Computed values

Compound, Symmetry, System, Functional, Remark, Result
AuAlS2, R-3m, -, HSE06+D3(BJ), doubtful: it includes the strain energy of another functional's geometry, ΔE_f -0.91 eV/atom
Pb5Si2C, P3m1, -, hybrid DFT (HSE06), -, ΔE_f 0.62 eV/atom
Ge5STe4, C2/m, -, hybrid DFT (HSE06), -, calculated bandgap 0.50 eV
BeCd4Se3Te2, Imm2, at 1 GPa, DFT (r2SCAN), -, frequency of the lowest Γ-point optical mode (negative values denote imaginary frequencies) 26.13 cm^-1
Sn3Ge5, Cm, +2% biaxial strain in the (001) plane, MACE-MPA-0 (machine-learned potential), -, strain energy 5.585 meV atom⁻¹; ⟨σ_∥⟩ (tension positive) 1.575 GPa
CdAlSbSe, R3m, -, DFT (PBEsol), -, elastic stiffness c13 32.35 GPa; elastic stiffness c33 95.21 GPa; elastic stiffness c44 18.99 GPa; VRH Poisson's ratio 0.313; aggregate compressional wave velocity V_P 4.066 km s⁻¹; v_t (polycrystal) 2.121 km s⁻¹
ZrPtS3Se, Cm, -, r2SCAN+rVV10, -, average nearest-neighbor distance at the 6-coordinate Zr site 2.598 Å
BTe, Fmm2, -, DD-r2SCANH, -, calculated bandgap 2.06 eV
BaCoNiP2, I-4m2, -, DFT (r2SCAN), -, electronic density of states near the Fermi level (within about 0.2 eV) 0.576 states/eV per atom; near-E_F spin polarization 13.39 %; maximum local spin moment 1.126 Bohr magnetons
K6B2AsP3, P1, -, DFT (PBEsol), -, "orientationally averaged electronic relative permittivity ε_r,∞ 4.569; n_∞ (orientational average) 2.138"
InGa4P4Sb, R3m, -, r2SCAN+D4+SOC, doubtful: it includes the strain energy of another functional's geometry, ΔE_f -0.37 eV/atom
BaSrS2O8, R-3, at 15 GPa, DFT (PBEsol), -, calculated E_g (direct) 6.739 eV